Simulation summary

Within PBEsol ΔSCF on r2SCAN+rVV10 geometries, an N atom (in C3H9AlNO; bonded to 2 H and Al) of the adsorbed product of the step N-AlMe(OiPr)* + NH3 → N-Al(NH2)(OiPr)* + CH4 (earlier: AlMe2(OiPr) monomer binds at N-H and loses Me as CH4) on β-Si$_{3}$N$_{4}$(0001) termination carrying 6.0 NH$_{2}$ + 6.0 NH per nm² (surface coverage 0.67 nm⁻²) (remark: its lab check passed, but had no case like this; the product may have lower forms) is found to have a N 1s core-level binding energy (CLBE, from the surface's pre-adsorption vacuum level, aligned to one measured peak) of 401.54 eV and a ΔE$_{B}$(N 1s) relative to the substrate line of 0.99 eV. Within B2GP-PLYP-D3(BJ)//ωB97X-D3(BJ), the gas-phase dissociation HfCpBr2 → HfBr2 + Cp (remark: not checked against measurements) is found to have a bond cleavage energy at 0 K of 4.84 eV. Within rev-vdW-DF2, SiF$_{3}$CH$_{3}$* → CH$_{3}$* + SiF$_{3}$* on Si-terminated NbSi$_{2}$(10$\bar{1}$2) (remark: the surface itself rearranges; a much lower path may exist; DFT didn't follow the whole path) is found to have a breaking C-Si bond distance at the TS of 2.50 Å, a magnitude of the TS imaginary frequency with the slab atoms held fixed of 111 cm^-1, a net Bader charge of the adsorbate at the transition state of -0.85 e and a ΔZPE‡ (forward) of -0.06 eV. Within rev-vdW-DF2, Ta(NH)I$_{4}$* dissociation to TaNI$_{4}$* + H* over ε-TaN(10$\bar{1}$1) with N termination (remark: this method puts whole depositions too far uphill) is found to have a reaction energy relative to isolated adsorbed species, without coadsorbate interactions of -0.90 eV.